{"compound": "La2PbTe", "space_group": "R-3m", "method": "r²SCAN+rVV10", "density ρ [g/cm3]": 7.20, "decomposition energy ΔE_d (compound minus competing phases) [meV atom⁻¹]": 13, "cohesion energy [eV per atom]": 4.88, "electronic density of states at the Fermi level N(E_F) [per eV per atom]": 0.17}
{"compound": "Ca2VO3", "space_group": "P-3m1", "method": "r²SCAN+U", "formation energy per atom [eV per atom]": -2.90}